formula	space group	functional	remark	mixing energy relative to Ni<sub>2</sub>Cu<sub>3</sub>Al<sub>5</sub> and Ni<sub>2</sub>Cu<sub>3</sub>In<sub>5</sub> in the Cm structure [meV/atom]
Ni<sub>2</sub>Cu<sub>3</sub>AlIn<sub>4</sub>	Cm	HISS	doubtful: it includes the strain energy of another functional's geometry	4.311